Calculated properties

B2GP-PLYP-D3(BJ)//ωB97X-D3(BJ) gives ion-pair production in the gas phase (e + InCl(NH3) → In(NH3)⁺ + Cl⁻ + e) (remark: not checked against measurements) a thermochemical threshold energy at 0 K of 5.92 eV.
transition-state theory on optB88-vdW//r2SCAN+rVV10 predicts that the reaction [C4H9S]* + MoCl5 → Cl* + [C4H9S]MoCl4 at a full inhibitor layer of butanethiol (bound by BuSH + OH* → C4H9S* + H2O; 3.0 per nm²), less one molecule per cell, on hydroxylated monoclinic ZrO2(-111) facet bearing 4.5 bridging OH groups per square nanometer (A = 1.33 nm², P = 10 Pa) (remark: not checked against measurements; no saddle was found; the products lie above the transition state; with estimated vibrations) has a log10 of the reaction probability per collision (400 °C) of 0.0.
harmonic transition-state theory on RPBE//rev-vdW-DF2 predicts that the H-transfer step from adsorbed CHNH to the Cu(111) surface, CHNH* → HCN* + H* has a log10 of the forward rate constant in s⁻¹ (200 °C) of 2.4, a log10 of the forward rate constant in s⁻¹ (300 °C) of 4.4, a log10 of the forward rate constant in s⁻¹ (400 °C) of 5.9 and a log10 of the backward rate constant in s⁻¹ (300 °C, per site at unit coverages) of 3.0.
DFT-LDA predicts that Pca2_1 Hf0.5Zr0.5O2:(Gd,Ti) with 6.25% Gd and 3.12% Ti on the cation sublattice and 1.56% charge-compensating V_O on the O sublattice (σ = 0, Zr15Hf14Gd2TiO63 SQS (one configuration), homogeneous P reversal through Pbcm, O anions traversing the metal planes) (remark: the same calculation in r2SCAN+rVV10 missed its lab check; real films switch at far lower fields) has an intrinsic coercive field from the path's steepest slope (forward) of 16.2 MV/cm and an intrinsic coercive field from the path's steepest slope (backward) of 18.5 MV/cm.
ωB97M-V//ωB97X-D3(BJ) predicts that gaseous Mo(dmae) (name: (2-dimethylaminoethoxo)molybdenum) has a change in the cation's energy on relaxing from the neutral's geometry of -0.39 eV.
transition-state theory on HSE06-D3(BJ)//r2SCAN+rVV10 gives H2O adsorbed on a full inhibitor layer of trimethoxy(propyl)silane (bound by Si(nPr)(OMe)3 + H* → SiC5H13O2* + CH4O; 2.8 per nm²) on amorphous SiO2 with 4.1 OH per nm² (1.45 nm² cell) (remark: r2SCAN+rVV10 missed its lab check on layers' densities and losses; one patch of a glass that a learned potential made; the slab has a lower form) a log10 of the rate constant of molecular desorption in s⁻¹ (150 °C) of 12.8.
a collision-limit estimate on r2SCAN-D4//PBE0-D3(BJ) predicts that the gas-phase reaction CoF → Co + F (remark: not checked against measurements) has a log10 of an upper bound on the high-pressure rate constant in s⁻¹ (200 °C) of -34.2, a log10 of an upper bound on the high-pressure rate constant in s⁻¹ (300 °C) of -25.5 and a log10 of an upper bound on the high-pressure rate constant in s⁻¹ (400 °C) of -19.4.
B2GP-PLYP-D3(BJ)//ωB97X-D3(BJ) predicts that gaseous OsOF3 (name: trifluorooxoosmium) (remark: not checked against measurements; spin-contaminated) has a vertical ionization energy of 11.65 eV and an anion vertical detachment energy of 3.89 eV.